Simulation summary

Formula & System & Theory & Remark & Highest harmonic vibrational frequency of H [cm⁻¹] & q$_{Bader}$(H) [e] \\
\hline
an O vacancy holding one H in amorphous InGaZnO4 of low density (5.53 g/cm³) & charge +1, with H bonded to Ga at 1.67 Å, Zn at 1.77 Å, and 2.67 Å from the nearest O & r²SCAN & a learned potential made the glass; this method's wavenumbers just missed their lab check & 1657 & -0.47 \\
interstitial H in amorphous In-Zn-O with an In/Zn atomic ratio of 1/2 & total charge -1, r(H–Zn)₁ = 1.65 Å, r(H–Zn)₂ = 1.81 Å, r(H···O) = 2.42 Å to the nearest O & r²SCAN & a learned potential made the glass; this method's wavenumbers just missed their lab check & 1467 & -0.44 \\
H at an O vacancy site in amorphous In Zn oxide with In and Zn in the atomic ratio 2:1 & charge state q = +1, H with one Zn neighbor at 1.93 Å, In neighbors at 1.97 and 2.04 Å and the closest O 2.60 Å away & r²SCAN & a learned potential made the glass; this method's wavenumbers just missed their lab check & 1241 & -0.49 \\
O vacancy occupied by a single H atom in amorphous In-Ga-Zn-O (In:Ga:Zn = 2:1:1) & H attached to In at a distance of 1.74 Å, q = +1, no O closer to H than the one at 2.84 Å & r²SCAN & a learned potential made the glass; this method's wavenumbers just missed their lab check & 1673 & -0.36 \\
interstitial H in amorphous Ga-Zn-O with an Ga/Zn atomic ratio of 1/2 & H attached to Zn at a distance of 1.55 Å, q = -1, no O closer to H than the one at 2.56 Å & r²SCAN & a learned potential made the glass; this method's wavenumbers just missed their lab check & 1764 & -0.38 \\
H at an O vacancy site in amorphous In Ga oxide with In and Ga in the atomic ratio 3:1 & total charge -1, r(H–In)₁ = 1.85 Å, r(H–In)₂ = 1.97 Å, r(H···O) = 2.83 Å to the nearest O & r²SCAN & a learned potential made the glass; this method's wavenumbers just missed their lab check & 1505 & -0.47 \\
an O vacancy holding one H in amorphous In-Ga-Zn oxide (In:Ga:Zn = 1:3:6) & charge +1, with H bonded to Zn at 1.64 Å, Zn at 1.75 Å, and 2.68 Å from the nearest O & r²SCAN & a learned potential made the glass; this method's wavenumbers just missed their lab check & 1477 & -0.42 \\
H_i in a-In-Ga-Zn-O (In:Ga:Zn = 1:1:4) & H bound to Zn/In at 1.70/1.91 Å, q = -1, no O closer to H than the one at 2.50 Å & r²SCAN & a learned potential made the glass; this method's wavenumbers just missed their lab check & 1634 & -0.47 \\